Simulation summary

r2SCAN gives orthorhombic CuK5O2I2 (space group Pbam, No. 55) a V/N of 27 Å³ per atom.

r2SCAN predicts that orthorhombic Pb4AuCs3 (space group Pmmn, No. 59) has a theoretical density of 6.47 g cm⁻³, an energy above the lowest-energy combination of other phases of -34 meV per atom and a cohesive energy per atom of 2.49 eV per atom.

HSE06 gives hexagonal LiCN (space group P6_3mc, No. 186) a computed VBM–CBM gap of 6.6 eV.

r2SCAN gives SrPt5Si3 (space group Cmcm) a heat of formation of -0.9 eV per atom.

r2SCAN+rVV10 predicts that rhombohedral GdLiNa2Br6 (space group R3, No. 146) (remark: the magnetic order is undecided) has a total magnetic moment per atom of 0.7 Bohr magnetons per atom.

PBE gives monoclinic Sn3TlLiK4 (space group Cc, No. 9) a total magnetic moment per atom of 0.0 Bohr magnetons per atom.

In the lab, NaIO3 (Pnma) shows a density of 4.28 g/cm³. r2SCAN+rVV10 gives NaIO3 (space group Pnma) a theoretical density of 4.60 g cm⁻³, an energy above the lowest-energy combination of other phases of -95 meV per atom and a cohesive energy per atom of 3.24 eV per atom.

r2SCAN+rVV10 gives hexagonal CdTe (space group P6_422, No. 181) a total magnetic moment per atom of 0.0 Bohr magnetons per atom.